{"compound": "Ca5Hf2Ta2N8", "space_group": "P-3m1", "method": "r2SCAN+rVV10", "integrated solar absorptance A_sol of an optically flat surface [%]": 60, "−Re(ε)/Im(ε) at a wavelength of 633 nm": 0.00, "R at 633 nm [%]": 15, "visible light transmission (VLT) at 10 nm film thickness [%]": 73, "reflectance difference between polarizations at 633 nm [points]": 7, "second-largest principal plasma energy ħω_p as a fraction of the largest": 1}
{"compound": "Zn2BeSe3", "space_group": "Imm2", "method": "HSE06 hybrid DFT", "calculated smallest direct gap [eV]": 3.03, "calculated density [g/cm3]": 4.98, "ΔE vs. competing phases [meV per atom]": 19}
{"compound": "KPtTl", "space_group": "F-43m", "method": "r2SCAN meta-GGA", "volume [Å³/atom]": 32}
{"compound": "USc2C3", "space_group": "Immm", "method": "r2SCAN, from the Fermi surface", "direction-averaged plasma frequency [eV]": 0.69}